| Compound | Space group | Case | Theory | Remark | Result |
|---|---|---|---|---|---|
| alpha-quartz SiO2 | P3221 | Al on Si's site next to As on Si's site, net spin 1 μB at charge +1 and 0 μB at charge 0 | DD-r2SCAN | - | (0/+) thermodynamic transition level above the valence band edge 2.14 eV; (0/+) thermodynamic transition level below the conduction band edge 8.44 eV |
| monoclinic HfO2 | P21/c | Lu on Hf's site next to a vacancy of O, on the O site with 3 Hf neighbours at a mean 2.08 Å, net spin 0 μB at charge -1 and 1 μB at charge -2 | HSE06 hybrid DFT | the pair isn't bound at some charges | (2-/-) thermodynamic transition level above the valence band edge 5.61 eV; (2-/-) thermodynamic transition level below the conduction band edge 0.11 eV |
| a vacancy of B beside O on N's site in free-standing monolayer h-BN | - | - | r2SCAN+rVV10 | such values missed their lab check | (-/0) thermodynamic transition level above the valence band edge 2.35 eV; position of the 0/-1 defect transition level relative to E_vac -3.69 eV |
| β-silicon nitride | - | O in an interstitial position next to a P dopant on a Si site, μ_tot(q = -2) = 1 μB, μ_tot(q = -3) = 0 μB, q = -2 in a metastable atomic configuration | r2SCAN meta-GGA | it has rearranged away from the named sites; one charge is never the lowest (negative U); this method missed its lab check | (3-/2-) thermodynamic transition level above the valence band edge 2.59 eV; (3-/2-) thermodynamic transition level below the conduction band edge 2.40 eV |
| corundum (alumina) | - | Y dopant on an Al site next to a Hf dopant on an Al site, most stable configuration of each charge state | DD-r2SCAN | not checked against measurements | (0/+) thermodynamic transition level above the valence band edge 7.63 eV; rate of change with pressure of E_T − E_V for the (+1/0) level 14 meV/GPa; pressure coefficient of E_C − ε(+1/0) 37 meV/GPa |
| ordered Hf0.5Zr0.5O2 | P21, monoclinic | Pd dopant on a Zr site, atomically ordered alloy | r2SCAN with HSE06 band edges | less sure for a partly filled d or f shell; the host's gap may be too narrow | (3-/2-) thermodynamic transition level above the valence band edge 3.81 eV; (3-/2-) thermodynamic transition level below the conduction band edge 1.90 eV; (4-/3-) thermodynamic transition level above the valence band edge 4.17 eV; (4-/3-) thermodynamic transition level below the conduction band edge 1.53 eV |
| B4 zinc oxide | - | O monovacancy next to a Na dopant on a Zn site, net magnetization 1 μB (q = 0), 0 μB (q = -1) | r2SCAN meta-GGA | one charge is never the lowest (negative U); this method missed its lab check | (-/0) thermodynamic transition level above the valence band edge 1.00 eV; (-/0) thermodynamic transition level below the conduction band edge 0.26 eV |
| wurtzite aluminum nitride | P63mc, hexagonal | S dopant on a N site next to a Ge dopant on an Al site, most stable configuration of each charge state | r2SCAN meta-GGA | not checked against measurements | (-/0) thermodynamic transition level above the valence band edge 4.62 eV; rate of change with pressure of E_T − E_V for the (0/-1) level 26 meV/GPa; pressure coefficient of E_C − ε(0/-1) 16 meV/GPa |
| 4H-SiC | P63mc | Ge on Si's site next to O on C's site, in its lowest form at each charge | r2SCAN meta-GGA | its two charges lie on unlike sites or axes; not checked against measurements | (+/2+) thermodynamic transition level above the valence band edge 1.36 eV; rate of change with pressure of E_T − E_V for the (+2/+1) level 12 meV/GPa; pressure coefficient of E_C − ε(+2/+1) -10 meV/GPa |